Crystal  System  Functional  Remark  Result
gaseous CoHF2  name: difluorohydridocobalt  ωB97M-V//ωB97X-D3(BJ)  not checked against measurements  vertical ionization energy 11.31 eV; adiabatic ionization energy (the cation is rearranged) 7.94 eV; vertical electron affinity 2.05 eV; adiabatic electron affinity 2.99 eV
gaseous NbMe5  name: pentamethylniobium  PBE0-D3(BJ)//ωB97X-D3(BJ)  not checked against measurements  vertical ionization energy 8.73 eV; adiabatic ionization energy 7.71 eV; vertical electron affinity 0.52 eV; adiabatic electron affinity 0.82 eV; anion vertical detachment energy 1.09 eV
gaseous RhCp(CO)(SMe2)  name: carbonyl(cyclopentadienyl)(dimethyl sulfide)rhodium  PBE0-D3(BJ)//ωB97X-D3(BJ)  not checked against measurements  vertical ionization energy 6.57 eV; adiabatic ionization energy 6.32 eV; adiabatic electron affinity 0.01 eV; anion vertical detachment energy 0.82 eV
gaseous Mo(iPrCp)2  name: bis(isopropylcyclopentadienyl)molybdenum  PBE0-D3(BJ)//ωB97X-D3(BJ)  -  vertical ionization energy 5.65 eV; adiabatic ionization energy 5.55 eV
gaseous SnBrI  name: bromoiodotin  B2GP-PLYP-D3(BJ)//ωB97X-D3(BJ)  not checked against measurements  vertical ionization energy 9.17 eV; adiabatic ionization energy 8.99 eV; adiabatic electron affinity 1.76 eV
gaseous YH  name: yttrium monohydride  B2GP-PLYP-D3(BJ)//ωB97X-D3(BJ)  not checked against measurements  vertical ionization energy 6.28 eV; adiabatic ionization energy 6.27 eV
gaseous SeO(OH)2  name: dihydroxooxoselenium  r2SCAN-D4//ωB97X-D3(BJ)  not checked against measurements  vertical ionization energy 10.71 eV; adiabatic ionization energy 10.40 eV; adiabatic electron affinity (the anion is in loosely held pieces) 1.91 eV; anion vertical detachment energy (the anion is in loosely held pieces) 2.68 eV
gaseous Ta(O)H(OiPr)2  name: hydridodiisopropoxooxotantalum  B2GP-PLYP-D3(BJ)//ωB97X-D3(BJ)  not checked against measurements  vertical ionization energy 10.26 eV; adiabatic ionization energy (the cation is rearranged) 7.34 eV
gaseous GeMe3(CH2Ph)  name: (benzyl)trimethylgermane  ωB97M-V//ωB97X-D3(BJ)  not checked against measurements  vertical ionization energy 8.24 eV; adiabatic ionization energy 7.76 eV
gaseous TaFCl3  name: trichlorofluorotantalum  PBE0-D3(BJ)//ωB97X-D3(BJ)  not checked against measurements  vertical ionization energy 7.91 eV; adiabatic ionization energy 7.22 eV; vertical electron affinity 1.24 eV; adiabatic electron affinity 1.75 eV; anion vertical detachment energy 2.70 eV
gaseous ZrF4(SMe2)  name: (dimethyl sulfide)tetrafluorozirconium  PBE0-D3(BJ)//ωB97X-D3(BJ)  not checked against measurements  vertical ionization energy 10.05 eV; adiabatic ionization energy (the cation is in loosely held pieces) 8.86 eV; adiabatic electron affinity (the anion is in loosely held pieces) 0.58 eV; anion vertical detachment energy (the anion is in loosely held pieces) 4.07 eV
gaseous HfCl3(OiPr)  name: trichloro(isopropoxo)hafnium  r2SCAN-D4//ωB97X-D3(BJ)  not checked against measurements  vertical ionization energy 10.15 eV; adiabatic ionization energy 9.81 eV; adiabatic electron affinity 0.60 eV; anion vertical detachment energy 2.06 eV
gaseous AlH3(CO)  name: carbonyltrihydridoaluminium  CCSD(T)//ωB97X-D3(BJ)  not checked against measurements  vertical ionization energy 10.89 eV; adiabatic ionization energy (the cation is in loosely held pieces) 8.98 eV; adiabatic electron affinity 0.63 eV; anion vertical detachment energy 1.52 eV
gaseous Al(C5Me5)Me  name: methyl(pentamethylcyclopentadienyl)aluminium  B2GP-PLYP-D3(BJ)//ωB97X-D3(BJ)  not checked against measurements  vertical ionization energy 5.49 eV; adiabatic ionization energy 4.55 eV; vertical electron affinity 0.28 eV; adiabatic electron affinity (the anion is rearranged) 0.86 eV; anion vertical detachment energy (the anion is rearranged) 1.82 eV
gaseous W(CO)2(NO)  name: dicarbonyl(nitrosyl)tungsten  B2GP-PLYP-D3(BJ)//ωB97X-D3(BJ)  not checked against measurements; spin-contaminated  vertical ionization energy 6.96 eV; adiabatic ionization energy 6.65 eV; vertical electron affinity 1.62 eV
gaseous As(O)H2  name: dihydridooxoarsenic  B2GP-PLYP-D3(BJ)//ωB97X-D3(BJ)  not checked against measurements  vertical ionization energy 10.23 eV; adiabatic ionization energy 8.86 eV; vertical electron affinity 2.09 eV; adiabatic electron affinity 2.32 eV; anion vertical detachment energy 2.46 eV
gaseous MgO  name: magnesium monoxide  CCSD(T)//ωB97X-D3(BJ)  not checked against measurements  vertical ionization energy 7.65 eV; adiabatic ionization energy 7.61 eV; adiabatic electron affinity 1.85 eV; anion vertical detachment energy 1.85 eV
gaseous GaH3(PH3)  name: trihydrido(phosphine)gallium  B2GP-PLYP-D3(BJ)//ωB97X-D3(BJ)  not checked against measurements  vertical ionization energy 10.16 eV; adiabatic ionization energy (the cation is in loosely held pieces) 8.07 eV; adiabatic electron affinity (the anion is rearranged) -0.03 eV; anion vertical detachment energy (the anion is rearranged) 2.28 eV
gaseous AuBr3  name: gold tribromide  B2GP-PLYP-D3(BJ)//ωB97X-D3(BJ)  not checked against measurements  vertical ionization energy 10.07 eV; adiabatic ionization energy (the cation is rearranged) 9.22 eV; vertical electron affinity 3.98 eV; adiabatic electron affinity 4.31 eV; anion vertical detachment energy 4.51 eV
gaseous ReF5  name: rhenium pentafluoride  r2SCAN-D4//ωB97X-D3(BJ)  not checked against measurements  vertical ionization energy 10.17 eV; adiabatic ionization energy 9.87 eV; vertical electron affinity 1.77 eV; adiabatic electron affinity 3.01 eV; anion vertical detachment energy 3.63 eV
gaseous TaOF3  name: trifluorooxotantalum  PBE0-D3(BJ)//ωB97X-D3(BJ)  not checked against measurements  vertical ionization energy 12.60 eV; adiabatic ionization energy 11.72 eV; adiabatic electron affinity 0.92 eV; anion vertical detachment energy 2.34 eV
gaseous VCl4  name: vanadium tetrachloride  B2GP-PLYP-D3(BJ)//ωB97X-D3(BJ)  not checked against measurements  vertical ionization energy 8.36 eV; adiabatic ionization energy 8.42 eV; vertical electron affinity 3.22 eV; adiabatic electron affinity 3.73 eV; anion vertical detachment energy 4.06 eV
gaseous TaO(NH2)2  name: diamidooxotantalum  PBE0-D3(BJ)//ωB97X-D3(BJ)  not checked against measurements  vertical ionization energy 7.60 eV; adiabatic ionization energy 7.07 eV; vertical electron affinity 0.62 eV; adiabatic electron affinity 0.66 eV; anion vertical detachment energy 0.72 eV
gaseous SO2Cl2  name: sulfuryl chloride  CCSD(T)//ωB97X-D3(BJ)  not checked against measurements  vertical ionization energy 12.39 eV; adiabatic ionization energy 11.92 eV; vertical electron affinity 0.79 eV; anion vertical detachment energy 4.19 eV